{"compound": "olivine-type CaYGaO4", "system": "at 300 K", "method": "DFT-r2SCAN", "frequency below which heat is carried (50%) [cm-1]": 66, "frequency below which heat is carried (90%) [cm-1]": 153}
{"compound": "InAlTe3", "space_group": "Cc, monoclinic", "system": "at 300 K", "method": "r2SCAN+rVV10", "lattice thermal conductivity [W/(m K)]": 2.4, "isotopically pure lattice thermal conductivity [W/(m K)]": 2.4, "lattice thermal conductivity in 100 nm grains [W/(m K)]": 1.4, "lattice thermal diffusivity [mm²/s]": 2.0, "isochoric heat capacity [MJ/(m³ K)]": 1.16, "heat capacity weighted anharmonic linewidth percent of frequency": 1.1}
{"compound": "BaGa2Te4", "space_group": "Cccm", "system": "electrons", "method": "HSE06 + SOC", "Seebeck coefficient at 900 K (doping 1e+18 per cm³) [μV/K]": -454, "Seebeck coefficient at 900 K (doping 1e+19 per cm³) [μV/K]": -267, "Seebeck coefficient at 900 K (doping 1e+20 per cm³) [μV/K]": -106}
{"compound": "In7Te10", "space_group": "R32, rhombohedral", "method": "DFT-HSE06", "undoped Seebeck coefficient with scattering by density of states (900 K) [μV/K]": -877}
{"compound": "Na2PdSe2", "space_group": "Cmc2_1, orthorhombic", "system": "n-type carriers", "method": "r2SCAN + SOC", "remark": "The undoped crystal's own electrons and holes change the coefficient by 10 μV/K or more up to 10¹⁹ per cm³ at 900 K, and the second set's often at heavier doping and lower temperature too. Those values hang on the gap, and on giving electrons and holes the same relaxation time. r2SCAN usually makes a gap too narrow. HSE06 gives these bands a gap of 1.54 eV", "Seebeck coefficient at 900 K (doping 1e+18 per cm³) [μV/K]": -454, "Seebeck coefficient at 900 K (doping 1e+19 per cm³) [μV/K]": -502, "Seebeck coefficient at 900 K (doping 1e+20 per cm³) [μV/K]": -315, "Seebeck coefficient at 900 K (doping 1e+21 per cm³) [μV/K]": -138}
{"compound": "K6CoS4", "space_group": "P63mc", "method": "r2SCAN+rVV10", "mean phonon frequency (K) [cm-1]": 120, "mean phonon frequency (Co) [cm-1]": 162, "mean phonon frequency (S) [cm-1]": 187}
{"compound": "scheelite-type KTcO4", "space_group": "I4_1/a, tetragonal", "method": "DFT-r2SCAN", "vibrational free energy (50 K) [meV/atom]": 66, "vibrational free energy (100 K) [meV/atom]": 62, "vibrational free energy (200 K) [meV/atom]": 47, "vibrational free energy (298 K) [meV/atom]": 23, "vibrational free energy (600 K) [meV/atom]": -84, "vibrational free energy (1000 K) [meV/atom]": -281}
{"compound": "Sc3ZrO6", "space_group": "P2_1/m, monoclinic", "method": "DFT-r2SCAN", "remark": "without LO-TO splitting", "highest zone-center phonon [cm-1]": 646}
{"compound": "ScIrGe", "space_group": "Pnma, orthorhombic", "system": "n-type carriers", "method": "HSE06 + SOC", "Seebeck coefficient at 300 K (doping 1e+18 per cm³) [μV/K]": 17, "Seebeck coefficient at 300 K (doping 1e+19 per cm³) [μV/K]": 14, "Seebeck coefficient at 300 K (doping 1e+20 per cm³) [μV/K]": -8, "Seebeck coefficient at 300 K (doping 1e+21 per cm³) [μV/K]": -54}
{"compound": "Sr2CdAs2", "space_group": "Cmc21", "method": "DFT-r2SCAN", "remark": "signs depend on the cell's orientation", "second-harmonic coefficient (d33) [pm/V]": -23.9, "second-harmonic coefficient (d31) [pm/V]": 3.66, "second-harmonic coefficient (d32) [pm/V]": -3.29}
{"compound": "cubic CsMnF3", "space_group": "Pm-3m", "method": "r2SCAN+U and HSE06", "static dielectric constant": 7.8}
{"compound": "CaAgP", "space_group": "P-62m, hexagonal", "system": "n-type carriers", "method": "r2SCAN + SOC", "remark": "The undoped crystal's own electrons and holes change the coefficient by 10 μV/K or more up to 10¹⁸ per cm³ at 300 K, up to 10¹⁹ at 600 K and up to 10¹⁹ at 900 K, and the second set's often at heavier doping and lower temperature too. Those values, of which some even have their sign reversed, hang on the gap, and on giving electrons and holes the same relaxation time. r2SCAN usually makes a gap too narrow. HSE06 gives these bands a gap of 0.18 eV", "highest power factor over relaxation time (300 K) [×10¹⁰ W/(m K² s)]": 0.76, "highest power factor over relaxation time (600 K) [×10¹⁰ W/(m K² s)]": 3.9, "highest power factor over relaxation time (900 K) [×10¹⁰ W/(m K² s)]": 11}